Simulation summary

YZrFe4 (F-43m) by DFT (r2SCAN) -> bulk modulus B$_{0}$ 118 GPa